First-principles data

When electron transport in CuAuAl₂Te₄ (space group I4̄) is calculated with r²SCAN + spin-orbit coupling, the S at carrier concentration 1e+18 cm⁻³ and T = 300 K is -223 uV/K, the S at carrier concentration 1e+19 cm⁻³ and T = 300 K is -78 uV/K and the S at carrier concentration 1e+20 cm⁻³ and T = 300 K is -71 uV/K. When mobile holes (h⁺) in Cd(C₄H₃N₂Cl)₂(SCN)₂ (space group P1̄) is calculated with r²SCAN + spin-orbit coupling (remark: The holes are so heavy that they may hop rather than move in bands, which the calculation assumes), the S at carrier concentration 1e+18 cm⁻³ and T = 300 K is 732 uV/K, the S at carrier concentration 1e+19 cm⁻³ and T = 300 K is 534 uV/K, the S at carrier concentration 1e+20 cm⁻³ and T = 300 K is 334 uV/K and the S at carrier concentration 1e+21 cm⁻³ and T = 300 K is 127 uV/K. We ran r²SCAN + spin-orbit coupling on mobile holes (h⁺) in RbVO₂(SO₄)·3H₂O (space group P2₁) (remark: The holes are so heavy that they may hop rather than move in bands, which the calculation assumes) and found that its S at carrier concentration 1e+18 cm⁻³ and T = 300 K is 799 uV/K, its S at carrier concentration 1e+19 cm⁻³ and T = 300 K is 601 uV/K, its S at carrier concentration 1e+20 cm⁻³ and T = 300 K is 402 uV/K and its S at carrier concentration 1e+21 cm⁻³ and T = 300 K is 202 uV/K. When electron transport in SiAs₄Se₈ (space group F4̄3m) is calculated with HSE06 + spin-orbit coupling, the S at carrier concentration 1e+18 cm⁻³ and T = 300 K is -418 uV/K, the S at carrier concentration 1e+19 cm⁻³ and T = 300 K is -227 uV/K, the S at carrier concentration 1e+20 cm⁻³ and T = 300 K is -78 uV/K and the S at carrier concentration 1e+21 cm⁻³ and T = 300 K is -19 uV/K.